Calculated properties

At the LAK level, Sc2RuAu (space group Fm-3m) shows an average DOS within approximately ±0.2 eV of the Fermi level of 0.565 states/eV per atom and a mean Fermi velocity ⟨v_F⟩ of 5.825 10⁵ m/s.
According to HSE06, Zn5RuSc (space group P4/mmm, No. 123) (-2.4% biaxial strain in the (001) plane) has a volume per atom of 16.9 Å³/atom.
According to PBEsol, Pt2Nb5 (space group I4/mmm, No. 139) (remark: without LO-TO splitting) has a highest optical phonon frequency at Γ of 234 cm^-1.
At the r2SCAN level, CoPtPdSi3 (space group P4mm) (at 15 GPa) shows a relative volume change of -6.298 %.
According to EAM (force field), Mg3Ti4 (space group I4/mmm, No. 139) has a K_0 of 78 GPa.
At the PBEsol level, Hg2Pd5Mg (space group I4/mmm, No. 139) shows an average DOS within approximately ±0.2 eV of the Fermi level of 0.195 states/eV per atom, a polycrystalline shear modulus in the Voigt-Reuss-Hill approximation of 44.25 GPa, a Young's modulus (Voigt–Reuss–Hill average) of 120.8 GPa, an elastic constant C11 of 217.8 GPa, an elastic constant C12 of 85.38 GPa and an elastic constant C13 of 142.4 GPa.
According to PBEsol, CoPSe (space group P21/c, No. 14) (at 12 GPa) (remark: doubtful: the gap is so narrow that the bands may be crossed or inverted) has a computed bandgap energy of 0.05 eV.
According to PBEsol, AlMn5 (space group Cmmm, No. 65) has an average DOS within approximately ±0.2 eV of the Fermi level of 1.097 states/eV per atom, a spin polarisation of the electronic states near the Fermi level of 48.56 %, a polycrystalline shear modulus in the Voigt-Reuss-Hill approximation of 98.70 GPa, a Young's modulus (Voigt–Reuss–Hill average) of 256.4 GPa, a highest spin magnetic moment among all atomic sites of 2.507 μB and a ν_VRH of 0.299.
At the PET-OMat-S (machine-learned potential) level, Be3MgTe4 (space group P-43m, No. 215) shows a longitudinal wave velocity of the polycrystalline aggregate of 4.229 km s⁻¹, an isotropic aggregate V_S of 2.361 km s⁻¹ and a Debye characteristic temperature from elastic data of 265.6 K.
According to r2SCAN, LuBaP2O8 (space group P-3m1, No. 164) (at 4 GPa) has a volume per atom of 14.9 Å³/atom.
At the LDA level, MoPtSe4 (space group C2/m, No. 12) shows an average DOS within approximately ±0.2 eV of the Fermi level of 0.579 states/eV per atom.
At the HSE06 level, Cs2UO2Cl4 (space group C2/m) (+1.5% biaxial strain in the (001) plane) shows a computed bandgap energy of 4.22 eV.
At the r2SCAN level, Al8Ni2PtIrCo4 (space group Fmm2, No. 42) (on the lattice of Ru4IrPtNi2Al8) shows a mean nearest-neighbor separation of 2.522 Å and a mean radius of the first coordination shell around the cobalt site of 2.658 Å.
At the PET-OMat-S+D3(BJ) (machine-learned potential) level, GaAlAs2 (space group P-4m2) (+5.4% shear strain between [100] and [001]) shows an E_strain of 10.96 meV atom⁻¹ and a shear component of the stress tensor of 2.848 GPa.
At the PBEsol level, Hf2VAl (space group P4/mmm) shows a volume per atom of 17.8 Å³/atom.
According to r2SCAN, CdZnMg4O6 (space group C2, No. 5) (+1% uniaxial strain along [010]) has a m_h* (harmonic average over directions) of 0.957 m_0, an E_strain of 0.744 meV atom⁻¹ and a uniaxial stress (tension positive) of 2.514 GPa.
At the MS-PBEl level, PdCoTi6 (space group Pm-3, No. 200) shows an average DOS within approximately ±0.2 eV of the Fermi level of 1.437 states/eV per atom.
According to r²SCAN+rVV10, ZnSnSi2O6 (space group R3, No. 146) (on the lattice of SnZnGe2O6) has an optical absorption threshold at 10 per micron of 3.589 eV, a R at 589 nm of 11.02 %, a RI at 589 nm of 1.994, an extinction coefficient κ (λ = 589 nm) of 0.000, a RI at 193 nm of 1.775 and an extinction coefficient κ (λ = 193 nm) of 0.741.
According to SevenNet-l3i5 (machine-learned potential), Ti6CoAu (space group I4/mmm) (remark: doubtful: it relaxed to a cell whose proportions differ from the given one's by over 8%) has a volume per atom of 16.1 Å³/atom.
According to HSE06+D3(BJ), C6H22Br4N2Sn (space group P-1) has a volume per atom of 11.3 Å³/atom.
According to AK13, SnGeS2Se2 (space group Cm) (+2% biaxial strain in the (100) plane, other dimensions held) has a computed E_g^dir of 1.370 eV.
According to PBEsol, Ag2Pd5S (space group I4mm, No. 107) has an E_f of -0.09 eV/atom.
According to MACE-MPA-0+D3(BJ) (machine-learned potential), C6H6N2O4S (space group Cc, No. 9) (+1.5% shear strain between [001] and [010]) (remark: doubtful: it relaxed to a cell whose proportions differ from the given one's by over 8%) has an E_strain of 0.036 meV atom⁻¹ and a shear component of the stress tensor of 0.063 GPa.
According to MS-PBEl, PbSnV6 (space group Pm-3, No. 200) (remark: doubtful: the cells may be in different spin or electronic states, so their differences needn't come from the stated change) has an average DOS within approximately ±0.2 eV of the Fermi level of 1.395 states/eV per atom.